Task: estimate the r²SCAN result for Na2Pb(BO3)2 (space group R-3, No. 148).
Answer: density ρ 4.94 g/cm³, formation energy ΔE_cp relative to the most competing phases -9 meV atom⁻¹ and cohesive energy 5.17 eV per atom